Computed values

When Nd vacancy in Nd(SO4)(OH) in P21/c is calculated with r2SCAN with HSE06 band edges (remark: 4f levels left out), the transition level above valence band (0/-1) is 2.01 eV, the transition level below conduction band (0/-1) is 5.38 eV, the transition level above valence band (-1/-3) is 2.71 eV and the transition level below conduction band (-1/-3) is 4.68 eV.

When the (1-10) surface of C2H5KN3O3PS2 in P-1 (ending in S over half a plane of H and HN, from the bulk band edges) is calculated with HSE06, the electron affinity is 1.92 eV.

We ran r2SCAN on a (311) slab of tetragonal B2 Ir5 Sc2 Si1 in P4/mbm (terminated by a half layer of Ir over B) and found that its tensile surface stress averaged over directions is 2.9 N/m.

When a C atom occupying a P lattice site (CP) in orthorhombic Ca1 P2 Sr2 in Ibam is calculated with r2SCAN+rVV10 with HSE06 band edges, the transition level above valence band (+2/0) is 0.37 eV, the transition level below conduction band (+2/0) is 1.59 eV, the transition level above valence band (0/-1) is 1.02 eV and the transition level below conduction band (0/-1) is 0.94 eV.